Formula; Space group; Case; Theory; Remark; Result
BaCo(SO4)2; P-1; at 300 K; r2SCAN+U; -; "median phonon mean free path for heat conduction 2.8 nm; median relaxation time of heat-carrying phonons 1.3 ps"
defect chalcopyrite HgGa2Se4; I-4; -; r2SCAN+rVV10; -; "electric field gradient Vzz at Hg 4.38 ×10²¹ V/m²; Hg quadrupolar asymmetry parameter ηQ 0.00; absolute value of eQV_zz/h at the mercury nucleus 41.0 MHz; Hg NQR frequency ν_NQR (highest line) 20.5 MHz"
Cs4RuO5; C2, no. 5; -; DFT-r2SCAN; -; net spin moment 0.00 μB/atom
Zr2CoPt3Si4; P-4m2, no. 115; -; r2SCAN + SOC; -; "orbital moment of Co for c-axis magnetisation 0.023 μ_B; orbital moment of Zr for a-axis magnetisation 0.004 μ_B; orbital moment of Co for a-axis magnetisation 0.026 μ_B"
La2MnGe4; Amm2; -; DFT-r2SCAN; metallic, and in good metals electrons carry most of the heat; "vl 4.43 km s⁻¹; shear wave velocity 2.56 km s⁻¹; average speed of sound 2.84 km s⁻¹; T_Debye 298 K; minimum lattice thermal conductivity 0.66 W m⁻¹ K⁻¹"
GdV2O4; C2, no. 5; -; r2SCAN+U shifted to the HSE06 gap; -; direct contribution to the absorption coefficient at 589 nm 16 per μm
Ca2MnAs2; Cmc21; -; r2SCAN + SOC; -; "orbital moment of Mn for c-axis magnetisation 0.017 μ_B; Mn orbital magnetic moment (spin quantization axis along [−0.08 1 0]) 0.016 μ_B"
UIrGa5; P4/mmm, no. 123; Ir-193 Moessbauer spectrometry; DFT-r2SCAN; -; "electric quadrupole splitting at the iridium nucleus -0.70 mm/s; electric field gradient Vzz at Ir -4.54 ×10²¹ V/m²; Ir quadrupolar asymmetry parameter ηQ 0.00"
TlTbTe2; R-3m, no. 166; -; r2SCAN+rVV10 and r2SCAN; -; polaron effective mass m*p (electron) 0.93 m₀
Ba2Pt3AuIn4; P-4m2, no. 115; -; DFT-r2SCAN; -; "Ba quadrupolar asymmetry parameter ηQ 0.22; electric field gradient Vzz at Au 23.5 ×10²¹ V/m²; Au quadrupolar asymmetry parameter ηQ 0.00"
RuP3O9; P-1; -; DFT-r2SCAN; -; "one-dimensional r.m.s. amplitude of vibration of ruthenium atoms at 0 K 0.033 angstrom; one-dimensional r.m.s. amplitude of vibration of phosphorus atoms at 0 K 0.041 angstrom; one-dimensional r.m.s. amplitude of vibration of oxygen atoms at 0 K 0.058 angstrom"
EuZn; Pm-3m, no. 221; -; DFT-r2SCAN; -; lowest plasmon excitation energy 9.68 eV
Ca5Se4S; Immm, no. 71; -; r2SCAN+rVV10 and r2SCAN; -; hole polaron effective mass 0.93 m₀
Pd8AuAs2; C2/m; 197Au Mössbauer spectrum; DFT-r2SCAN; -; "electric quadrupole splitting at the gold nucleus 0.22 mm/s; electric field gradient Vzz at Au 1.93 ×10²¹ V/m²; Au quadrupolar asymmetry parameter ηQ 0.77"
K2Co(CO3)2·4H2O; P2_1/c, no. 14; T = 300 K; r2SCAN+U+rVV10; -; κph ∥ a 1.1 W m⁻¹ K⁻¹
AlP1−xSbx (x = 0.5)/GaAs1−xSbx (x = 0.6875), coherently strained to (001)-oriented InP; -; -; HSE06 + SOC; the electron barrier from the first layer into the second and hole barrier from the first layer into the second missed their lab checks; conduction band offset ΔEc (positive if lower in AlP0.5Sb0.5) -0.066 eV
CuIn2AsS2; I-4m2; holes; HSE06 + SOC; -; "absolute Seebeck coefficient S(T = 900 K) at doping level N = 1e+18 cm⁻³ -63 μV/K; absolute Seebeck coefficient S(T = 900 K) at doping level N = 1e+19 cm⁻³ 495 μV/K; absolute Seebeck coefficient S(T = 900 K) at doping level N = 1e+20 cm⁻³ 339 μV/K; absolute Seebeck coefficient S(T = 900 K) at doping level N = 1e+21 cm⁻³ 157 μV/K"
U2PtCu3Si4; P-4m2, no. 115; -; DFT-r2SCAN; -; "electric field gradient Vzz at Pt -13.4 ×10²¹ V/m²; Pt quadrupolar asymmetry parameter ηQ 0.00"
ZnTa2O6; Pbcn; Cl on O's site, site 8d at 0.22 0.46 0.57, in the growth that favours it most; r2SCAN with HSE06 band edges; further charges may be stable; midgap formation energy 0.50 eV
Li4Am(BO3)2; P4_2/mnm, no. 136; -; r2SCAN shifted to the HSE06 gap; -; direct contribution to the absorption coefficient at 589 nm 8.6 per μm
Sc5Pt4Au; P4/mmm, no. 123; -; DFT-r2SCAN; -; "electric field gradient Vzz at Au 5.12 ×10²¹ V/m²; Au quadrupolar asymmetry parameter ηQ 0.00; absolute value of eQV_zz/h at the gold nucleus 67.7 MHz; Au NQR frequency ν_NQR (highest line) 33.8 MHz"
Fe2CoRhP2; Pmc2_1, no. 26; -; r2SCAN + SOC; -; "Co orbital moment for magnetization along the b axis 0.014 μ_B; orbital moment of Co for c-axis magnetisation 0.011 μ_B"
SrTiO3; P2_1/m, no. 11; conduction electrons; HSE06 + SOC; The electrons are so heavy that they may hop rather than move in bands, which the calculation assumes; "absolute Seebeck coefficient S(T = 600 K) at doping level N = 1e+18 cm⁻³ -819 μV/K; absolute Seebeck coefficient S(T = 600 K) at doping level N = 1e+19 cm⁻³ -621 μV/K; absolute Seebeck coefficient S(T = 600 K) at doping level N = 1e+20 cm⁻³ -423 μV/K; absolute Seebeck coefficient S(T = 600 K) at doping level N = 1e+21 cm⁻³ -232 μV/K"
EuGe2; Cmmm, no. 65; -; r2SCAN+U; -; Weiss temperature -67 K
zinc-blende GeSi; -; S on the Ge site (S_{Ge}); DFT-HSE06; further charges may be stable; "ZPL (h⁺ capture at q = 0) 0.76 eV; lattice reorganization energy λ (h⁺ capture, initial q = 0) 0.07 eV; free-to-bound emission peak (radiative hole capture, initial q = 0) 0.68 eV; spectral width of the emission at T = 300 K (h⁺ capture, initial q = 0) 0.15 eV"
high-pressure clinoenstatite (MgSiO3); C2/c; Ce on Mg's site, site 4e at 0 0.73 0.25; r2SCAN with HSE06 band edges; -; "(1+/1-) defect level below the bottom of the conduction band 0.59 eV; (1-/3-) defect level below the bottom of the conduction band 0.26 eV"
Cs2K3AuP2; P6_3/mmc, no. 194; -; r2SCAN+rVV10; -; "electric field gradient Vzz at Au -62.1 ×10²¹ V/m²; Au quadrupolar asymmetry parameter ηQ 0.00"
BiMg2O2(PO4); Pnma, no. 62; Pb on the Bi site (Pb_{Bi}), at the chemical potential limit most favorable to the defect; r2SCAN with HSE06 band edges; -; midgap formation energy 0.21 eV
Sc4Co2RuGa; R-3m, no. 166; -; r2SCAN + SOC; -; Ru orbital magnetic moment (spin quantization axis along [0.50 1 0.20]) 0.004 μ_B
Ca2InN; Cmcm, no. 63; valence-band holes; r2SCAN + SOC; The undoped crystal's own electrons and holes change the coefficient by 10 μV/K or more up to 10²¹ per cm³ at 300 K, up to 10²¹ at 600 K and up to 10²¹ at 900 K, and the second set's often at heavier doping and lower temperature too. Those values hang on the overlap, and on giving electrons and holes the same relaxation time. r2SCAN can close a real gap. HSE06 gives these bands no gap; absolute Seebeck coefficient S(T = 300 K) at doping level N = 1e+21 cm⁻³ 7 μV/K
WMo3Se8; P-6m2, no. 187; conduction electrons; r2SCAN + SOC; The undoped crystal's own electrons and holes change the coefficient by 10 μV/K or more up to 10¹⁸ per cm³ at 900 K, and the second set's often at heavier doping and lower temperature too. Those values hang on the gap, and on giving electrons and holes the same relaxation time. r2SCAN usually makes a gap too narrow; "absolute Seebeck coefficient S(T = 600 K) at doping level N = 1e+18 cm⁻³ -687 μV/K; absolute Seebeck coefficient S(T = 600 K) at doping level N = 1e+19 cm⁻³ -490 μV/K; absolute Seebeck coefficient S(T = 600 K) at doping level N = 1e+20 cm⁻³ -297 μV/K"
Sr6Pd5O15; C2; O vacancy, site 4c at 0.14 0.85 0.85; r2SCAN with HSE06 band edges; -; number of unpaired electrons in the -2 charge state 2